Calculated properties

When InGaAlAs₃ (112̄0) (#156) (8.2 Å film) is calculated with PBEsol+D3, the theoretical energy band gap is 1.05 eV.

When the (100) surface of Zr4AgCu (C2/m) (11.4 Å film) is calculated with DFT (PBEsol), the vacuum work function is 3.93 eV.

We ran DFT (PBE) on the (11-20) surface of SrIn2SbP (P63mc) (6.6 Å film) and found that its average nearest-neighbor distance ⟨dNN⟩ is 2.742 Å, its distance between the top and bottom atomic planes of the slab is 5.018 Å and its shortest interatomic distance d_min is 2.508 Å.

We ran rigid-ion Morse (force field) on GeSn₃O₈ (#71) and found that its volume per atom is 11.3 Å³ per atom.

We ran RPBE on GaAlP₂ (112̄0) (#160) (7.8 Å film) and found that its conduction band minimum below the vacuum level is 4.01 eV.

When Ru₂Al₃ (#139) is calculated with r2SCAN meta-GGA, the theoretical energy band gap is 0.00 eV.

We ran r2SCAN meta-GGA on CuInO2 (R3m) and found that its theoretical energy band gap is 0.00 eV.

When the point defect Cuᵢ (q = 0) in Rb₃NaMg₄F₁₂ (#229) (40-atom cell, from the pure elements) is calculated with MACE-MPA-0 (machine-learned potential), the E_form is 3.87 eV.

When MnS (110) (#225) (10.1 Å film) is calculated with DFT (PBEsol), the vacuum work function is 4.05 eV.

When Cd₃ZnSeSTe₂ (#8) is calculated with PET-MAD-S 1.6 (machine-learned potential), the arithmetic mean of the Voigt and Reuss shear moduli is 16.87 GPa, the E_VRH is 45.17 GPa, the ω_max(Γ) of the simulation cell is 253.9 cm-1, the Cd₃ZnSe₂Te₂–Cd₃ZnS₂Te₂ mixing energy (Cmm2 endmembers as reference) is 1.160 meV atom⁻¹, the Hill-averaged Poisson ratio is 0.339 and the aggregate compressional wave velocity VP is 3.563 km/s.

We ran revPBE on V₁₂FeCoNi₂ (#202) and found that its E_form is -0.17 eV atom⁻¹.

When In₂NAs (#156) is calculated with RPBE, the density of electronic states g(E) within roughly 0.4 eV on either side of the Fermi level is 0.183 states/eV per atom.

When TiWO₅ (100) (#31) (5.7 Å film) is calculated with DFT (PBE), the IP is 7.09 eV.

We ran PBEsol+D3(BJ) on the point defect Si_Sb (site 3 of 4) in a sheet of Sb₆SSe₄Te₄ (5.56% Si) (remark: doubtful: the run may have ended in a false, metastable or unconverged electronic or spin state) and found that its net spin magnetisation per cell is 0.329 μB and its maximum site-projected spin moment is 0.043 μB.

When HfTiSi₂O₈ (#65) is calculated with DFT (PBE), the lattice parameter a is 6.329 Å, the unit cell dimension b is 6.473 Å and the cell length c is 5.773 Å.

When Ga8PN5As2 (Imm2) is calculated with DFT (PBE) (remark: doubtful: it includes the strain energy of another functional's geometry), the Ga₄P₃As–Ga₄N₃As mixing energy (Amm2 endmembers as reference) is 50.92 meV atom⁻¹.

We ran HSE06 hybrid DFT on the point defect V_S (q = 0) (site 2 of 2) in a sheet of As₂S₃ (30-atom cell) and found that its conduction band minimum below the vacuum level is 3.58 eV.

We ran MACE-MPA-0 (machine-learned potential) on Ru₂Ni (#164) and found that its E_form is 0.14 eV atom⁻¹.

We ran DFT (PBE) on the point defect Cr_Si (q = 0) in a sheet of CrSiTe₃ (30-atom cell) (remark: doubtful) and found that its IP is 5.08 eV.

We ran DFT-LDA on the point defect Alᵢ (q = 0) in PdNiAl₃ (#156) (30-atom cell, from the pure elements) (remark: doubtful) and found that its E_form is 0.35 eV.

When Al₆AsNSb₄ (#156) is calculated with DFT (PBE), the E_form is -0.09 eV atom⁻¹.

When GeSi₂C₂Sn (112̄0) (#156) (7.0 Å film) is calculated with DFT (PBE), the IP is 4.28 eV.

When the point defect Ga_Cu (q = 0) in 2H-CuGaO₂ (32-atom cell) is calculated with DFT (PBEsol), the mean outward NN displacement Δr around the defect is 0.091 Å and the maximum displacement of a host atom from its unrelaxed position is 0.096 Å.

When NiAl₃ (010) (#62) (3.7 Å film) is calculated with DFT (PBEsol), the surface formation energy is 1.85 J/m2.

We ran DFT (PBE) on the (001) surface of Hf2ZrMoPb2 (Immm) (15.1 Å film) and found that its vacuum work function is 4.15 eV.

When N substituting for O in Ba2TiPbO6 (Fm-3m) (16.7% N) is calculated with r2SCAN meta-GGA, the net spin magnetisation per cell is 1 μB and the maximum site-projected spin moment is 0.325 μB.

We ran DFT (PBEsol) on SiO₂ (#20) and found that its theoretical energy band gap is 5.69 eV. In experiments on SiO2 (amorphous, fused silica), the band gap is 8.9 eV.

When Co₂FeAl (110) (#225) (4.0 Å film) is calculated with DFT (PBEsol), the total magnetic moment per atom is 1.18 Bohr magnetons per atom.

We ran HSE06@PBE on Si-I (001) (16.3 Å film, hydrogen-capped) and found that its theoretical minimum direct band gap is 1.520 eV. As measured, bulk Si (Fd-3m) has a smallest direct gap of 3.4 eV (300 K).

When the point defect N_O in SrBi₂O₆ (#162) (1 in 18) is calculated with PBE0@PBE, the theoretical largest gap near EF is 2.943 eV, the theoretical HOMO-LUMO energy gap ΔEHL is 2.943 eV, the net spin magnetisation per cell is 1 μB and the maximum site-projected spin moment is 0.330 μB. When undoped SrBi2O6 (P-31m) is measured, the optical gap is 2.0 eV (diffuse reflectance).

We ran optB88-vdW on the point defect Ti_Ta in Ta₂O₅ (#65) (under +0.8% of biaxial strain in the (001) plane, 1 in 12) (remark: doubtful: it includes the strain energy of another functional's geometry) and found that its substitution energy is 1.82 eV.

We ran optB88-vdW on chalcopyrite ZnSnAs₂ (110) (8.3 Å film) and found that its theoretical minimum direct band gap is 0.698 eV. Experimentally, bulk ZnSnAs2 (I-42d) has a band gap of 0.7 eV.